Calculated properties

Compound  Space group  System  Functional  Remark  Result
gas-phase ion-pair formation e⁻ + NbO(OMe)3 → Nb(OMe)3⁺ + O⁻ + e⁻  -  -  r2SCAN-D4//ωB97X-D3(BJ)  not checked against measurements  thermochemical reaction threshold ΔE(0 K) 11.94 eV
CH3N(CH)CH3* + O* -> CH3N(C)CH3* + OH* on Ru (0001)  -  -  harmonic transition-state theory on rev-vdW-DF2  this method missed its lab check on barriers  log10 of the forward rate constant in s⁻¹ at 200 °C, per site at unit coverages 1.7; log10 of the forward rate constant in s⁻¹ at 300 °C, per site at unit coverages 3.8; log10 of the forward rate constant in s⁻¹ at 400 °C, per site at unit coverages 5.3; log10 of the reverse rate coefficient in s⁻¹ per surface site at 300 °C, for unit coverages of the reacting species 3.4
layered hexagonal phase of Al0.67Sc0.33N with silicon on 12.5% of the cation sites and a compensating cation-vacancy concentration of 4.17% of those sites, constrained to stay flat  -  unstressed, disorder represented by a single Al24Sc16Si6N48 quasirandom cell  HSE06 on r2SCAN+rVV10 geometries  not checked against measurements  energy relative to the wurtzite phase 123.7 meV per formula unit
4H-carborundum  P6_3mc, No. 186  O at the C position (O_C), polytype 4H, defect charge +2, C position with 4-fold Si coordination at 1.88-1.90 Å  DFT (r2SCAN)  -  Si Bader charge (mean of 4 atoms, 2.0 Å from defect centre) 2.75 e; C Bader charge (mean of 12 atoms, 3.1 Å from defect centre) -2.73 e
3C-SiC:N (F-43m, 1.56% of C sites, [N] = 7.6×10²⁰ cm⁻³)  -  neutral dopants in a periodic supercell, undoped r2SCAN lattice parameters, without SOC  DFT (r2SCAN)  the same calculation in HSE06 missed its lab check  theoretical shift in band-gap energy when the undoped host is given as many electrons, balanced by a uniform positive background charge -0.006 eV; m*_opt (undoped host + jellium, same electron concentration) 0.343 m0; bare plasma frequency ωp of the dopant-free host with equally many electrons in jellium 1.74 eV
zinc monoxide  -  complex of interstitial H and the O vacancy (H_i–V_O), total spin moment of 0 μB in the +3 charge state and 1 μB in the +2 charge state, with a metastable structure in the +3 charge state  HISS  one charge is never the lowest (negative U); the pair isn't bound at some charges; from an extrapolated curve; such values missed their lab check  Franck–Condon shift dFC in charge state +2, from the geometry of charge state +3 1.19 eV
bare (0001) surface of α-Al2O3  -  surface Al atom (bonded to 3 O, and to S of the adsorbate; 0.3 Å above the adsorbate-free surface's top heavy atom) beside intact adsorbed MeSH, θ = 0.73 nm⁻²  r2SCAN ΔSCF on r2SCAN+rVV10 geometries  its lab check passed, but had no case like this; its calibration, in a metal, may not carry over  EB(Al 2p3/2) (adsorbate-free surface E_vac = 0, calibrated to one experimental line) 78.41 eV
gas-phase protolysis Pt(CH3)2(cod) + HCl → Pt(CH3)(cod)Cl + CH4  -  cod: 1,5-cyclooctadiene  r2SCAN-D4//ωB97X-D3(BJ)  the same calculation in ωB97M-V missed its lab check on activation energies  activation enthalpy ΔH‡ at 298 K for the singlet pathway from isolated reactants 29.7 kJ/mol
acid hydrolysis of the Ge–N bond by aqueous H3O⁺ in the Ge(OH)3-NH2 cluster model of an oxidized germanium nitride surface  -  3 additional explicit water molecules, 1 M etchant, associative mechanism  ωB97M-V/C-PCM//B3LYP-D4  this method missed its lab check; the change with temperature is unreliable  log10 k (Eyring, per bond, k in s⁻¹, 80 °C, 1 M etchant) 5.7; log10 k (Eyring, per bond, k in s⁻¹, 160 °C, 1 M etchant) 6.9
tetragonal BaTiO3  P4mm  interstitial Ni  r2SCAN with HSE06 band edges  the perfect host is probably unstable at 0 K; a lower state may be missing; less sure for a partly filled d or f shell; the host's gap is unsure  (3+/2+) CTL above the VBM 0.86 eV; (3+/2+) CTL below the CBM 2.45 eV
outward diffusion of H at the Ni-terminated δ-Ni2Si(100) surface  -  axes b < a < c, 1.9 H atoms/nm², from its most stable site 2.15 to 4.3 Å deep to that up to 2.15 Å deep, no tunneling  BEEF-vdW + harmonic transition-state theory on rescaled rev-vdW-DF2 geometries and vibrations  not checked against measurements  log10 k (k in s⁻¹) at 200 °C 9.4; log10 k (k in s⁻¹) at 300 °C 10.0; log10 k (k in s⁻¹) at 400 °C 10.4
underdense amorphous InGaZnO4 of density 5.24 g/cm³  -  Zn atom (bonded to 4 O at 1.92 to 2.06 Å), quenched structure 2, no defects  HSE06 on r2SCAN geometries  such values missed their lab check; a learned potential made the glass  QCC C_Q for Zn-67 -27.2 MHz
gallium(III) antimonide  -  H at the Sb position (H_Sb)  r2SCAN+rVV10 with HSE06 band edges  an unsure finite-size correction; spin-orbit coupling matters here, and is left out  (0/2−) CTL above the VBM 0.37 eV; (0/2−) CTL below the CBM 0.51 eV
wolfram  Im-3m, No. 229  interstitial I (I_i), lowest-energy site, I coordinated by 9 W, host W displaced off-lattice, I referenced to HI with H2 as by-product  RPBE on rescaled r2SCAN geometries  not checked against measurements; the small cell strains the interstitial, raising its energy  heat of solution without zero-point correction 14.15 eV; solution energy including r2SCAN zero-point energy 14.19 eV
single Al atom on free-standing monolayer 1H-MoTe2 with one Te of the top layer substituted by O  -  landing site for approach from below  r2SCAN+rVV10  this method missed its lab check  signed height from the midplane of the layer, positive above -3.70 Å
reaction W(PF3)(g) + e⁻ → W⁺(g) + PF3⁻(g) + e⁻  -  -  PBE0-D3(BJ)//ωB97X-D3(BJ)  not checked against measurements; a ground state's spin is unsure  thermochemical reaction threshold ΔE(0 K) 9.03 eV
Si at the Σ17 (530)[001] symmetric tilt grain boundary in bcc Mo  -  one solute atom per 0.87 nm²  DFT-PBEsol  the same calculation in r2SCAN missed its lab check  energy change on moving the solute from a substitutional site in bulk Mo to the most stable segregation site -0.51 eV
ZrCu4Ag  F-43m, No. 216  r2SCAN-relaxed structure  hybrid DFT (HSE06)  -  G/A (ballistic) across (001) 0.640 ×10¹⁵ S/m²; G/A (ballistic) across (110) 0.676 ×10¹⁵ S/m²; G/A (ballistic) across (111) 0.668 ×10¹⁵ S/m²
amorphous In-Ga-O with In:Ga = 3:1  -  Ga atom (with a share of the trapped electrons; neighbours O at 1.82, 1.88 and 2.00 Å; H at 1.55 Å; nearest metal Ga at 2.76 Å; 1.55 Å from the defect) at an O vacancy holding one H (charge -1; as H on metal; the missing O was bonded to 1 In and 2 Ga; nearest metals Ga at 1.7 Å, Ga at 1.9 Å, In at 2.0 Å, In at 3.2 Å and Ga at 3.2 Å)  HSE06 ΔSCF on r2SCAN geometries  not checked against measurements; a learned potential made the glass; it may ionize in a larger cell; metals trap two of the electrons, and in HSE06 such forms are almost never as stable as charge +1; without the cell's charged background, about 0.2 eV higher per unit of positive charge  EB(Ga 2p) − ⟨EB(Ga 2p, defect-free film)⟩ -0.17 eV
ZrO2:Ga,Sc (P21/c monoclinic), Ga on 6.25% and Sc on 6.25% of cation sites, compensating vacancies on 3.12% of O sites  -  unstressed, disorder represented by a single Zr28Ga2Sc2O62 quasirandom cell  r2SCAN+rVV10  -  beta angle of the monoclinic unit cell 99.2 °; volume per cation site 34.78 Å³
NiCl2(10-14)  -  reaction Ni* + 2 Cl* + 2 CH3CN(g) → Ni vacancy + NiCl2(CH3CN)2(g) at a top Ni atom (originally bonded to 5 Cl), 1.44 nm² cell  RPBE//r2SCAN+rVV10  not checked against measurements; another spin state is close in energy  overall energy of reaction per atom etched 0.50 eV
alpha-cristobalite SiO2 (101) surface, single silanol coverage 4.9 /nm²  -  reaction Al-O-H* + HfCl4 → Al-O-HfCl3* + HCl (next cycle's ligand exchange; following O-H* + AlMe3 → O-AlMe2* + CH4 and then O-AlMe2* + H2O → O-AlMe(OH)* + CH4 and then O-AlMe(OH)* + H2O → O-Al(OH)2* + CH4; the grafted Al is bonded to one O and one OH of the surface), 1.63 nm² supercell  r2SCAN+rVV10  -  net Bader charge of the reacting O atom at the saddle point -1.47 e; net Bader charge of the reacting H atom at the saddle point 0.36 e; net Bader charge of the reacting Hf atom at the saddle point 2.55 e; net Bader charge of the reacting Cl atom at the saddle point -0.34 e
zincblende Si0.5Ge0.5  -  interstitial B (B_i), an ordered alloy, charge +1, C3v symmetry, local vibrational mode: the 3rd highest of 3 found about its light atoms, mostly of atoms other than the defect's B, 2-fold degenerate, in a phonon gap  PBEsol at r2SCAN's lattice  its lab check passed, but had no case like this; the structure may be metastable in r2SCAN; further local modes may be missing  ω_harm (64-site cell, 1 k-point) 253 cm⁻¹
interstitial fluorine in amorphous indium gallium zinc oxide (In:Ga:Zn = 4:2:3)  -  site where it relaxes to a fluoride ion in the -1 charge state, F coordinated to Zn (2.04 Å) and In (2.13 Å), Fermi level at the CBM, relative to ½F2  DD-PBE0  a learned potential made the glass; not checked against measurements; one site in one model  E^f (q = -1) -3.33 eV